First-principles data

compound & space group & functional & reflectance at a wavelength of 450 nm [%] & reflectance at a wavelength of 550 nm [%] & reflectance at a wavelength of 633 nm [%] & reflectance at a wavelength of 650 nm [%] \\
\hline
Ta6V7 & R-3m & r²SCAN & 61 & 61 & 60 & 60 \\
cubic Nb$_{15}$Rh & Pm-3m & r²SCAN & 60 & 62 & 64 & 64 \\
cubic Sr₂ZrIrO₆ & Fm-3m & r²SCAN & 16 & 13 & 11 & 11 \\
cubic Ni$_{20}$Ga$_{3}$B$_{6}$ & Fm-3m & r²SCAN & 43 & 54 & 59 & 59 \\
orthorhombic Ca$_{8}$Rh$_{3}$Pt$_{2}$ & Cmmm & r²SCAN & 44 & 55 & 56 & 57 \\
hexagonal Tl$_{5}$Ca$_{3}$Cl$_{12}$ & P-62m & r²SCAN+rVV10 & 10 & 8 & 7 & 8 \\
VIr2Pt & P4/mmm & r²SCAN & 68 & 67 & 66 & 65 \\
Ba2AmOsO6 & Fm-3m & r²SCAN & 13 & 14 & 11 & 12 \\
monoclinic Mg$_{7}$Cu$_{2}$Ga$_{2}$ & C2/m & r²SCAN & 80 & 81 & 81 & 80 \\
orthorhombic Cu$_{3}$Al & Pmmm & r²SCAN & 53 & 61 & 84 & 85 \\
SrPt2ZnIn & I-4m2 & r²SCAN & 51 & 47 & 52 & 53 \\
tetragonal CoRuIr$_{2}$ & I4/mmm & r²SCAN & 75 & 72 & 71 & 71 \\